Compound; Space group; Case; Theory; Remark; Result; measured
Ga2NP; P3m1; +2.4% biaxial strain in the (10-10) plane, other dimensions held; GGA-PBEsol; doubtful: the average over energy may be far from the value at the Fermi level itself, and can even change the other way; mean density of states in a window of roughly ±0.2 eV centred on EF 0.091 states/eV per atom; -
SrAlO3; Pm-3m; +1.5% shear strain between [110] and [001]; HSE; -; "mean density of states in a window of roughly ±0.2 eV centred on EF 0.454 states/eV per atom; E_strain 0.611 meV atom⁻¹; stress in shear 1.238 GPa"; -
Y2Se3; P2_1/m; -; GGA-PBEsol; -; calculated minimum vertical band gap 1.277 eV; -
AgAlSnTe4; I-4; -; MACE-MPA-0 (machine-learned potential); -; formation energy -0.30 eV per atom; -
TiHg; P4/nmm; -; r²SCAN; without LO-TO splitting; maximum zone-center phonon frequency (no LO-TO splitting) 252 1/cm; -
ordered Ta0.5Nb1.5PN; Cm; -; GGA-PBEsol; -; formation energy -0.94 eV per atom; -
ZnSe; P3m1; +2% biaxial strain in the (0001) plane; r²SCANh; -; calculated VBM–CBM gap 2.29 eV; unstrained ZnSe (F-43m): band gap 2.8 eV (bulk)
In2AlP2As; P3m1; -; N12; -; lowest zone-center optical phonon frequency (negative if imaginary) 52.15 1/cm; -
GeSi3C3Sn; Pm; -; r²SCAN; without LO-TO splitting; maximum zone-center phonon frequency (no LO-TO splitting) 782 1/cm; -
Ag3AsSe4; P-43m; -; PET-OMAD-S (machine-learned potential); -; atomic volume 25.2 A^3/atom; -
SrPbFeNbO6; F-43m; -; PET-OMat-S (machine-learned potential); not the ground state; Debye temperature from elastic constants 476.3 K; -
ScTeBr; C2/m; -; DFT-LDA; -; calculated minimum vertical band gap 1.449 eV; -
GaBP2; Pmc2_1; -; r²SCAN; -; atomic volume 15.6 A^3/atom; -
VPt4; I4/m; -; MS0; doubtful: it includes the strain energy of another functional's geometry; formation energy -0.44 eV per atom; -
Hg2Zn4S3Se3; P3m1; +2% uniaxial strain along [0001]; GGA-PBEsol; -; lowest zone-center optical phonon frequency (negative if imaginary) 22.71 1/cm; -
MgYNiCu; F-43m; on the lattice of MgScNiCu; GGA-PBEsol; -; "mean density of states in a window of roughly ±0.2 eV centred on EF 0.578 states/eV per atom; Fermi velocity averaged over the Fermi surface 5.696 10⁵ m/s; maximum spin magnetic moment on a single atom 0.000 Bohr magnetons; ħω_p (directional average) 5.633 eV; ρ × λ (directional average) 9.419 10⁻¹⁶ Ω m²"; -
ordered Mg0.25Cd0.25Zn0.5O; I-42m; -; r²SCAN; -; calculated minimum vertical band gap 1.321 eV; -
Ca2Zn3O5; R-3m; -; r²SCAN; -; conduction-band effective mass 0.32 m_e; -
TiNiZnIn; F-43m; -; r²SCAN; without LO-TO splitting; maximum zone-center phonon frequency (no LO-TO splitting) 226 1/cm; -
γ′-Co4N; -; -3% biaxial strain in the (111) plane; r²SCAN+rVV10; -; total magnetic moment per atom 1.33 μB per atom; -
LuScCu2O4; P-3m1; -; MACE-MPA-0+D3(BJ) (machine-learned potential); without LO-TO splitting; maximum zone-center phonon frequency (no LO-TO splitting) 733 1/cm; -
Au2GaAlO4; Pnnm; -; r²SCAN; -; lowest zone-center optical phonon frequency (negative if imaginary) 55.74 1/cm; -
Hf2Se3Te; P3m1; -2.25% uniaxial strain along [1-100]; r²SCAN+D3(BJ); -; "mean density of states in a window of roughly ±0.2 eV centred on EF 0.153 states/eV per atom; E_strain 4.575 meV atom⁻¹; tension-positive uniaxial stress -2.410 GPa"; -
W3Hg; Pm-3n; -; HISS; -; mean density of states in a window of roughly ±0.2 eV centred on EF 0.184 states/eV per atom; -
TiTa4Mo; C2/m; -0.75% uniaxial strain along [100]; GGA-PBEsol; -; "mean density of states in a window of roughly ±0.2 eV centred on EF 1.310 states/eV per atom; E_strain 0.500 meV atom⁻¹; tension-positive uniaxial stress -1.288 GPa"; -
ordered Sr0.5Ca1.5Bi3; C2; -; GGA-PBEsol; -; "mean density of states in a window of roughly ±0.4 eV centred on EF 0.422 states/eV per atom; Hill-averaged shear modulus GH 16.11 GPa; E_VRH 42.68 GPa; maximum zone-centre vibrational frequency of the computational cell 172.7 1/cm; mixing energy relative to Ca2Bi3 and Sr2Bi3 in the Immm structure 3.557 meV atom⁻¹; isotropic Poisson ratio (VRH) 0.325"; -
AgMgZnGaS4; I-4; -; vdW-DF3-opt2; -; "harmonic mean of the directional hole effective masses 0.565 m_e; mixing energy relative to AgZn2GaS4 and AgMg2GaS4 in the I-42m structure 0.618 meV atom⁻¹"; -
YCuSn; P6_3mc; -; GGA-PBEsol; -; mean density of states in a window of roughly ±0.2 eV centred on EF 0.163 states/eV per atom; -
Pd3WS3Se2; Cm; -; HSE; -; atomic volume 18.9 A^3/atom; -
RbRhS2; R-3m; -; SevenNet-0 (machine-learned potential); -; "Hill-averaged shear modulus GH 26.40 GPa; E_VRH 68.19 GPa; C11 99.62 GPa; C12 45.13 GPa; C13 29.25 GPa; C33 87.80 GPa"; -
BaHBrCl; Pm; -1% biaxial strain in the (001) plane; HSE; -; calculated minimum vertical band gap 6.405 eV; -
Cs2InGaSe4; C2; -; r²SCAN; -; conduction-band effective mass 0.31 m_e; -